Calculated properties

| Crystal | Symmetry | Case | Functional | Remark | Result |
|---|---|---|---|---|---|
| NaPt3O4 | #223 | Pd_Pt defect, on 1 of 12 sublattice sites | r²SCAN+rVV10 | - | electronic density of states near the Fermi level (within about 0.4 eV) 0.193 states/eV per atom |
| 3C-BaOsO3 | - | - | GGA-PBEsol | - | electronic density of states near the Fermi level (within about 0.4 eV) 0.639 states/eV per atom; spin polarization P close to the Fermi level -1.40 %; maximum local spin moment 0.292 μ_B |
| Mo2C | #162 | Ti_Mo defect, on 1 of 18 sublattice sites | HSE06 | - | electronic density of states near the Fermi level (within about 0.4 eV) 0.460 states/eV per atom |
| Sc3Pd2Zn3 | P-62m | - | HSE06 | - | electronic density of states near the Fermi level (within about 0.4 eV) 0.513 states/eV per atom |
| ordered MoP0.75As1.25 | #8 | O_i^{0} defect, simulation box of 36 atoms | vdW-DF2 | - | electronic density of states near the Fermi level (within about 0.4 eV) 0.361 states/eV per atom |
| In2AlGaNAs3 | #39 | - | vdW-DF | - | electronic density of states near the Fermi level (within about 0.4 eV) 0.057 states/eV per atom |
| TaTiRu6 | #25 | - | GGA-PBEsol | - | electronic density of states near the Fermi level (within about 0.4 eV) 1.080 states/eV per atom; maximum zone-centre phonon frequency ω_max of the modelled cell 239.1 cm⁻¹ |
| MgRh2BiO6 | #146 | Rh_Bi^{0} defect, simulation box of 40 atoms | LDA | doubtful: the average over energy may be far from the value at the Fermi level itself, and can even change the other way | electronic density of states near the Fermi level (within about 0.4 eV) 0.351 states/eV per atom |